DFT (r2SCAN) predicts that CuBa2Si2O7 (P-421m, tetragonal) has an ab-plane hole mass of 3.1 m_0. r²SCAN+rVV10 predicts that C13H9Cl2NO3S (P-1, triclinic) has a mh* (4° from b) of 9.0 m_0 and a hole eff. mass (a direction) of 12 m_0. DFT (r2SCAN) gives Mo2Ba5N7 (P-1, triclinic) a mh* (3° from b) of 6.0 m_0 and a hole effective mass at 13° from the normal to the ab plane of 20 m_0. r²SCAN+rVV10 gives C6H4F2 (P21/c, monoclinic) a hole effective mass along the c axis of 1.4 m_0 and a hole effective mass along the b axis of 2.5 m_0. r²SCAN+U predicts that CrTaO4 (Cmmm) has a hole effective mass along the c axis of 2.0 m_0, a hole effective mass along the b axis of 3.6 m_0 and a hole eff. mass (a direction) of 4.1 m_0. r²SCAN+U predicts that Ce2AlVO6 (P21/c) has a m* of holes at 19° from the normal to (100) of 12 m_0, a hole eff. mass (19° from c) of 15 m_0 and a hole effective mass along the b axis of 20 m_0. DFT (r2SCAN) predicts that Ga2Cu2SeS3 (C2, monoclinic) has a hole effective mass at 28° from the normal to the ab plane of 0.43 m_0, a hole effective mass along the b axis of 0.95 m_0 and a mh at 28° to [100] of 1.7 m_0. DFT (r2SCAN) gives HgAu2Ba2H6 (C2/m, monoclinic) a m* of holes at 14° from the normal to (100) of 0.40 m_0, a hole eff. mass (14° from c) of 0.66 m_0 and a hole effective mass along the b axis of 2.6 m_0. DFT (r2SCAN) predicts that La3Si2O8F (C2/c, monoclinic) has a hole mass mh at 23 degrees from [101] of 1.9 m_0, a hole effective mass along the b axis of 2.4 m_0 and a hole effective mass along [10−1] of 9.9 m_0. DFT (r2SCAN) predicts that MgTi4P6O24 (R-3, rhombohedral) has an ab-plane hole mass of 1.5 m_0 and a hole effective mass along the c axis of 20 m_0. r²SCAN+rVV10 predicts that AlAuBr3Cl (P1, triclinic) has a hole eff. mass (5° from c) of 0.43 m_0, a hole mass mh at 4 degrees from [1−10] of 2.7 m_0 and a hole mass mh at 24 degrees from [11−1] of 4.1 m_0. DFT (r2SCAN) gives PbHgCs2 (Cmcm, orthorhombic) a hole eff. mass (a direction) of 0.63 m_0, a hole effective mass along the b axis of 2.1 m_0 and a hole effective mass along the c axis of 2.6 m_0.